Calculated properties

* Cs2TaNbO6 (P4/mmm): PBE (remark: doubtful: it includes the strain energy of another functional's geometry) formation energy from the elements -2.29 eV atom⁻¹
* fluorite-type ScH2 (Fm-3m): PBE formation energy from the elements -0.67 eV atom⁻¹ [experimental value: formation enthalpy = -200 kJ/mol]
* Ba3WSe6 (Fm-3m): PBE (remark: doubtful: it includes the strain energy of another functional's geometry) formation energy from the elements -1.07 eV atom⁻¹
* CaAgCoAs2 (I-4m2): PBE formation energy from the elements -0.32 eV atom⁻¹
* NaLiCoF4 (P4_122): PBE+U formation energy from the elements -2.77 eV atom⁻¹
* Ge2Ga2Te5 (P-3m1): PBE (remark: doubtful: it includes the strain energy of another functional's geometry) formation energy from the elements -0.14 eV atom⁻¹
* MgCdZnO3 (P3m1): SevenNet-0 (machine-learned potential) formation energy from the elements -1.69 eV atom⁻¹
* Ge7Si3 (R3m): PBE (remark: doubtful: it includes the strain energy of another functional's geometry) formation energy from the elements 0.04 eV atom⁻¹